Ta (P63/mmc), Ti substituting for Ta (16-fold site), 1 in 36 / BEEF-vdW / mean density of states in a window of roughly ±0.4 eV centred on E_F 0.859 states/eV per atom
KPtF6 (R-3), (11-20) surface, 11.2 Å film / r²SCAN / mean density of states in a window of roughly ±0.2 eV centred on E_F 1.412 states/eV per atom
Pd8PtTe6 (P1), far pair / HSE / mean density of states in a window of roughly ±0.4 eV centred on E_F 0.436 states/eV per atom
tetragonal HfZrGa₂(110) surface (No. 109), film thickness 6.8 Å / GGA-PBEsol / work function φ 4.43 eV
WIr₃Co₂, (110) film, ~8 Å thick, indexed on the ordered crystal's axes / BEEF-vdW / work function φ 5.03 eV
AlB2-type YB₂(101̄1) surface, film thickness 6.8 Å / DFT-LDA / mean density of states in a window of roughly ±0.2 eV centred on E_F 0.460 states/eV per atom
tetragonal Pt₂Ag₃ (No. 139) / HSE / calculated band-gap energy 0.00 eV
hexagonal close-packed Ni(101̄1) surface, film thickness 5.6 Å / EAM (force field) / γ_surf 1.76 J/m² [experiment: Ni (Fm-3m): mean surface energy = 2.3 J/m²]
TaNb2W5 (I4/mmm), Mo substituting for Ta, 1 in 4 / r²SCAN-L / mean density of states in a window of roughly ±0.4 eV centred on E_F 0.511 states/eV per atom
orthorhombic HfTi₅In₆(001) surface (No. 71), film thickness 19.0 Å / r²SCAN / work function φ 4.17 eV
CoPt4Ni (P4/mmm), (110) surface, 7.7 Å film / GGA-PBEsol / calculated band-gap energy 0.00 eV
trigonal NbVI₆ (No. 162) / r²SCAN+rVV10 / maximum local spin moment 2.565 Bohr magnetons
orthorhombic Cd₂Hg₃S₃Se₂ (No. 44), neutral Hg monovacancy (V_Hg) (site 3 of 3), 30-atom supercell, referenced to the pure elements / GGA-PBEsol / defect formation enthalpy ΔH_f 2.51 eV
V6IrAu (Pm-3), neutral Ir-on-Au antisite, 32-atom cell, from the pure elements / r²SCAN+rVV10+SOC / defect formation enthalpy ΔH_f -1.88 eV
V5GaGe2 (I4/mcm), (101) surface, 6.4 Å film / PET-MAD-S 1.6 (machine-learned potential) / γ_surf 2.29 J/m²
Hf2Ta4SiGe3 (Amm2) / GGA-PBEsol / ΔE_f -0.55 eV per atom